[HSE06] CuMg2AlSe4 (space group I-42m): calculated least direct gap = 2.71 eV, density = 3.91 g/cm³, energy above competing phases = 14 meV/atom
[rev-vdW-DF2] As1 Be1 Li1 (space group No. 129): net moment = 0.0 μB/atom
[r2SCAN] Cu5 Ga1 Pd2 (space group No. 123): net moment = 0.0 μB/atom
[r2SCAN] brownmillerite Sr2In2O5 (space group No. 46): calculated gap's slope with the logarithm of the volume = -1.41 eV, gap's slope with pressure = 12.8 meV per GPa, calculated least direct gap's slope with the logarithm of the volume = -1.41 eV
[r2SCAN] anti-ThCr2Si2-type Er2BiO2, (001) face: work function = 5.3 eV
[AMSET without the carriers' screening of phonons (r²SCAN's bands fitted to HSE06's, with spin-orbit coupling)] wurtzite-stannite Cu2HgSiS4: share of polar phonons in the pure crystal's scattering of holes at 600 K = 97 %, ratio of the best axis's peak power factor with holes at 600 K by AMSET to the worst axis's at that doping = 2.4, peak power factor with holes at 600 K by AMSET along the best axis = 15.4 μW/(cm K²), conductivity with 10¹⁹ holes per cm³ at 600 K by AMSET = 8 S/cm, mobility with 10¹⁹ holes per cm³ at 600 K by AMSET = 5 cm²/(V s)
[r²SCANh] Mg2 O4 Zr1 (space group No. 91): net moment = 0.0 μB/atom
[LDA] Ga1 Ir1 Ti6 (space group No. 200): volume = 15 Å³/atom
[HSE06] Lu2 Pb1 Se4 (space group No. 62): volume = 27 Å³/atom
[a learned potential, at 300 K with vibrations, on a structure that the potential relaxed and DFT didn't] orthorhombic ZnSiN2 (space group Pna21): volume at 300 K with vibrations by a learned potential = 10.34 Å³ per atom
[PBEsol] Ti6C5 (space group P-3m1), (0001) surface: work function = 4.7 eV
[r2SCAN] Ba1 Nb4 O6 (space group No. 123): calculated band gap = 0.0 eV
[r²SCAN+rVV10] Nb3 Te2 (space group No. 139): volume = 23 Å³/atom
[Boltzmann equation in r²SCAN] Mg3 Se2 Te1 (space group No. 36), temperature: 300, grain: 20: mean lattice thermal conductivity at 300 K by the Boltzmann equation in r2SCAN = 9.59 W/(m K), lattice thermal conductivity in its worst direction at 300 K by the Boltzmann equation in r2SCAN = 8.56 W/(m K), ratio of the best direction's lattice thermal conductivity to the worst's at 300 K by the Boltzmann equation in r2SCAN = 1.31, mean width of the phonons, as a share of their frequency, at 300 K by the Boltzmann equation in r2SCAN = 0.77 %, share of the lattice thermal conductivity that is tunnelling between modes at 300 K by the Boltzmann equation in r2SCAN = 1.05 %, mean lattice thermal conductivity in r2SCAN at 300 K in grains of 20 nm = 2.47 W/(m K)
[r²SCAN+rVV10] Bi1 In1 Te1 (space group No. 62), (301) face (remark: perhaps lowered by a distortion): surface energy = 0.5 J/m2
[r2SCAN] Tb2Al (space group Pnma): density = 7.18 g/cm³, energy above competing phases = -13 meV/atom, states at Fermi level = 0.77 per eV per atom
[r2SCAN] La2W2O9 (space group P-1): net moment = 0.0 μB/atom
[HSE06] Mg3 S2 Se1 (space group No. 164): calculated least direct gap = 3.88 eV
[r²SCAN+DMFT at 600 K with a fixed double counting, paramagnetic, from the conductivity under 0.5 eV] Co7 Fe9 (space group No. 221): plasma energy of the conductivity under 0.5 eV by DMFT = 5.23 eV
[harmonic phonons in HSE06 (as a correction to r²SCAN's)] Mo1 O6 Sc2 (space group No. 150), element: O: lowest optical phonon at Γ (negative if imaginary) by HSE06 = -12 cm⁻¹, highest phonon at Γ without the LO shift by HSE06 = 843 cm⁻¹, lowest phonon among the waves that double the cell (negative if imaginary) by HSE06 = 49 cm⁻¹, most imaginary phonon (negative, or 0 if there is none) by HSE06 = -12 cm⁻¹, top of the phonon spectrum by HSE06 = 843 cm⁻¹
[r²SCAN+rVV10] Ag1 Cu1 Ge1 Hg1 Te4 (space group No. 82): density = 6.64 g/cm³, energy above competing phases = 8 meV/atom, cohesive energy = 2.87 eV/atom
[r2SCAN] C1 Li2 N2 (space group No. 139): shear modulus = 16 GPa, Young's modulus = 42 GPa
[HSE06] Al2GeSe (space group P-4m2): energy of formation = -0.4 eV/atom
[DD-r²SCANH with spin-orbit coupling] RbAg3Te2 (space group C2/m): calculated band gap = 1.1 eV
[r2SCAN] Fe2 K4 O5 (space group No. 14), (001) face (remark: may be polar): surface energy = 0.8 J/m2
[r2SCAN] Ir2 Si1 Y2 (space group No. 15): density = 9.94 g/cm³, energy above competing phases = 23 meV/atom, cohesive energy = 6.46 eV/atom, states at Fermi level = 0.67 per eV per atom
[r2SCAN] scheelite-type SrMoO4: calculated Kane energy of the transition across the least direct gap = 0.00 eV
[linear response in r²SCAN] Ca4 In1 Rh1 (space group No. 2), spin-orbit: if heavy: electron-phonon coupling λ in r2SCAN, with any correction for spin-orbit coupling = 0.24
[r²SCAN, from the optical spectrum] Zr4AgIn3 (space group I4/mmm): plasma energy of the free electrons = 3.96 eV
[r2SCAN] Sr2Pd2Ge (space group Fdd2): energy of formation = -0.8 eV/atom
[r2SCAN] C1 Ga1 Tb3 (space group No. 221), (100) face: surface energy = 1.1 J/m2
[r²SCAN+D4] C6 F4 O2 (space group No. 14): net moment = 0.0 μB/atom